Simulation summary

wurtzite ZnO (P63mc), Mg on Zn's site, neutral, 1e20 defects/cm³
functional: r2SCAN + T-matrix and Boltzmann transport
remark: this method missed its lab check
mean phonon-defect scattering rate from the force-constant change alone (1.5 THz): 0.081 ns⁻¹
mean phonon-defect scattering rate from the force-constant change alone (2 THz): 0.25 ns⁻¹
mean phonon-defect scattering rate from the force-constant change alone (3 THz): 3.7 ns⁻¹
mean phonon-defect scattering rate from the force-constant change alone (4 THz): 8.7 ns⁻¹

amorphous SiO<sub>2</sub> with 4.1 OH/nm², reaction Ru(tmm)(CO)3 → Ru(tmm)(CO)2* + CO (Ru(tmm)(CO)3 = tricarbonyl(trimethylenemethane)ruthenium), 1.45 nm² cell
functional: r2SCAN+rVV10
remark: one patch of a glass that a learned potential made; the saddle may be that of another motion; the slab has a lower form
Bader charge of the reacting O atom at the transition state: -1.49 e
Bader charge of the reacting Ru atom at the transition state: 0.85 e
Bader charge of the reacting C atom at the transition state: 1.20 e

amorphous indium zinc oxide with an atomic In:Zn ratio of 1:5, Zn atom (bonded to 4 O; 2.61 Å from the defect) at interstitial H (charge -1; as H on metal; nearest metals Zn at 1.7 Å, Zn at 1.9 Å, Zn at 2.3 Å, Zn at 2.6 Å and Zn at 3.1 Å)
functional: LAK on r2SCAN geometries
remark: such values missed their lab check; a learned potential made the glass; usually not the lowest form at this charge
quadrupole coupling C_Q of ⁶⁷Zn: -25.5 MHz

amorphous InGaZnO4 of low density (5.24 g/cm³), O atom (bonded to 2 In and 2 Zn; 3.98 Å from the defect) at an O vacancy holding one H (charge -1; as H on metal; the missing O was bonded to 1 In, 2 Ga and 1 Zn; nearest metals Zn at 1.6 Å, In at 2.0 Å, Ga at 2.3 Å, In at 3.2 Å and Ga at 3.4 Å)
functional: LAK on r2SCAN geometries
remark: such values missed their lab check; a learned potential made the glass; it may ionize in a larger cell; metals trap two of the electrons, and in HSE06 such forms are almost never as stable as charge +1
quadrupole coupling C_Q of ¹⁷O: 3.05 MHz

4H-SiC, H<sub>i</sub>-Cl<sub>C</sub> pair, 4H polytype, charge 0, on the C site with 4 Si at 1.88 to 1.90 Å, atom: C with 4 Si at 1.83 to 1.91 Å, 3.1 Å from the defect
functional: DFT (r2SCAN)
Bader charge of C (ground state): -2.74 e
change in the Bader charge of C (from the perfect crystal): -0.01 e

a 2-atom Ir cluster on monolayer WS2, lowest form found, unreacted with the surface
functional: r2SCAN+rVV10
remark: this method missed its lab check; rests on an intact structure that is metastable against reacting with the surface
binding energy per atom against isolated adatoms (positive if bound): 0.49 eV
energy to detach one atom as an isolated adatom: 0.97 eV
energy per atom relative to the bulk metal: 4.29 eV
binding energy per atom against free atoms (positive if bound): 3.29 eV

Si(111), with one H on each top Si atom, then modified (added HCl: 3.5 per nm²), recoil ejection of SiCl3 from the surface, kick along the outward normal to the group SiCl3 as a whole, which has 1 Si-Si bond to the surface and whose Si lies 1.10 Å below the highest atom, 1.15 nm² cell at 0 K, one trajectory after a recoil of 3.779 eV
functional: r2SCAN molecular dynamics
kinetic energy of the SiCl3 along the normal (at 22.79 fs): 3.14 eV
kinetic energy of the SiCl3 along the normal (at 49.19 fs): 2.13 eV
kinetic energy of the SiCl3 along the normal (at 82.19 fs): 1.10 eV
kinetic energy of the SiCl3 along the normal (at 137.19 fs): 0.22 eV

Ta ad-cluster of 6 atoms on Cu(111), lowest form found, unreacted with the surface
functional: r2SCAN+rVV10
remark: this method missed its lab check; a larger cell may hold a lower, longer shape
binding energy per atom against isolated adatoms (positive if bound): 2.38 eV
energy to detach one atom as an isolated adatom: 3.13 eV
energy per atom relative to the bulk metal: 1.85 eV
binding energy per atom against free atoms (positive if bound): 6.46 eV
energy to split into adsorbed clusters of 4 and 2 atoms: 3.58 eV

Heusler Ni<sub>2</sub>NbGa (Fm-3m, No. 225), r2SCAN structure
functional: PBEsol + Boltzmann transport with a constant mean free path
remark: the same calculation in r2SCAN missed its lab check; the lattice has imaginary phonons at 295 K in one or more functionals
ordinary weak-field Hall coefficient at 295 K (negative if electron-like): 3.02 ×10⁻¹⁰ m³/C

the reaction AlH(CH3)2* + TiBr4* → AlH(CH3)2Br* + TiBr3* on Al-terminated Al3Ti(110)
functional: rev-vdW-DF2
Ti-Br distance in the transition state (breaking bond): 3.65 Å
Al-Br distance in the transition state (forming bond): 2.99 Å
magnitude of the transition state's imaginary frequency (rigid slab): 42 cm-1
net Bader charge on the adsorbate in the transition state: -2.01 e
zero-point correction to the forward barrier: -0.02 eV

substitutional C on Si sites at the (101) twin boundary of MnP-type NiSi, one solute atom per 1.01 nm²
functional: DFT-PBEsol
remark: not checked against measurements; the fracture surfaces are metastable
Rice-Wang change in the work of separation per solute atom (negative if embrittling) (solute left where the cleavage finds it): -0.55 eV

PF* + * → F* + P* on Al/Ni-terminated NiAl(110), with * a surface site
functional: rev-vdW-DF2
remark: not checked against measurements
reaction energy (each species adsorbed separately): -0.68 eV